{"compound": "RbInTe2", "space_group": "I4/mcm", "method": "HSE06+D3", "formation energy [eV atom⁻¹]": -0.86}
{"compound": "Rb2NaNbS4", "space_group": "Fddd", "method": "r2SCAN+rVV10", "formation energy [eV atom⁻¹]": -1.36}
{"compound": "Sr2ErNbO6", "space_group": "P2_1/c", "method": "DFT-r2SCAN", "formation energy [eV atom⁻¹]": -3.42}
{"compound": "K2VS2F", "space_group": "P2/m", "method": "DFT-r2SCAN", "formation energy [eV atom⁻¹]": -1.79}
{"compound": "In2V2O7", "space_group": "C2/m", "method": "DFT-r2SCAN", "formation energy [eV atom⁻¹]": -2.28}
{"compound": "ZrGeTe4", "space_group": "Cmc21", "method": "vdW-DF3-opt2", "formation energy [eV atom⁻¹]": -0.52}
{"compound": "Si2Te", "space_group": "Cmcm", "method": "r2SCAN+rVV10", "formation energy [eV atom⁻¹]": 0.00}
{"compound": "DyO(NO3)", "space_group": "Pcca", "method": "r2SCANh", "formation energy [eV atom⁻¹]": -1.84}
{"compound": "Cs2CuNbTe4", "space_group": "Fddd", "method": "r2SCAN+rVV10", "formation energy [eV atom⁻¹]": -0.82}
{"compound": "Sc2NiS", "space_group": "R-3m", "method": "DFT-r2SCAN", "formation energy [eV atom⁻¹]": -1.12}
{"compound": "YCoNi", "space_group": "Imma", "method": "DFT-r2SCAN", "formation energy [eV atom⁻¹]": -0.21}
{"compound": "CuRhSnS4", "space_group": "P4_122", "method": "DFT-r2SCAN", "formation energy [eV atom⁻¹]": -0.61}